Compound  Case  Method  Remark  Result
low-cristobalite SiO2(101) with 4.9 single silanol groups per square nanometre  reaction O-AlMeCl* + H2O + H2O → O-AlCl(OH)* + CH4 + H2O (co-reactant's ligand exchange; following O-H* + AlMe2Cl → O-AlMeCl* + CH4; the grafted Al is bonded to one O and one OH of the surface), periodic surface cell, 1.63 nm²  ωB97M-V//r2SCAN+rVV10  r2SCAN+rVV10 missed its lab check on barriers  activation barrier (from the adsorbed state) 1.19 eV; transition-state energy (relative to the separated reactants) -0.44 eV; reverse barrier (from the adsorbed products) 1.92 eV; overall barrier (largest rise from any state to a later one, desorption included) 1.70 eV
Si(100)-(2×1) surface with every surface dimer terminated by one H per atom  etch step (*Si)2(*SiH)SiH + HF(g) → (*Si)2SiHF + *SiH2 (HF breaking the Si-Si dimer bond), 1.18 nm^2 surface supercell  ωB97M-V//r2SCAN+rVV10  r2SCAN+rVV10 missed its lab check on barriers  activation barrier (from the adsorbed state) 1.71 eV; transition-state energy (relative to the separated reactants) 1.50 eV; reverse barrier 2.79 eV; overall barrier (largest rise from any state to a later one) 1.71 eV